formula	symmetry	theory	remark	energy of formation [eV per atom]
cubic intermetallic RbSrMg4	F-43m, cubic	r2SCAN	-	0.1
monoclinic Mg2Sn2Se3Te	Cm, monoclinic	WC	doubtful: it includes the strain energy of another functional's geometry	-0.7
cubic magnesium zirconium carbide (MgZr3C)	Pm-3m, cubic	HSE06	doubtful: it includes the strain energy of another functional's geometry	-0.4
V2BC	Amm2	HSE06	-	-0.7
tetragonal yttrium lanthanum oxide (Y2La2O)	P4/mmm, tetragonal	HSE06	doubtful: it includes the strain energy of another functional's geometry	-1.1
trigonal cesium strontium indium iodide (CsSrInI6)	P312, trigonal	PET-MAD-S 1.6 (machine-learned potential)	-	-1.5
tetragonal yttrium niobium germanide (YNb2Ge2)	I4/mmm, tetragonal	rSCAN	-	-0.7
orthorhombic scandium gallium nitride (ScGaN2)	Pmm2, orthorhombic	PBEsol	-	-1.1
orthorhombic Ga2SiO5	Pnnm, orthorhombic	SevenNet-0 (machine-learned potential)	-	-2.2
tetragonal intermetallic Ag4SnIn	P4/mmm, tetragonal	AM05	-	0.0
tetragonal Al5P4As	I-4m2, tetragonal	r2SCAN	-	-0.7
monoclinic BaSrMgB2O6	Cm, monoclinic	r²SCAN+D3(BJ)	-	-3.1
Ca2Mg3Cu	R-3m	OFR2	-	-0.1
LiZn2GaAl	I-4m2	HSE06	-	0.0
trigonal NbWSi2C4	P3m1, trigonal	RPA@r²SCAN	-	0.1
orthorhombic intermetallic VRu	Cmmm, orthorhombic	HSE06	-	-0.3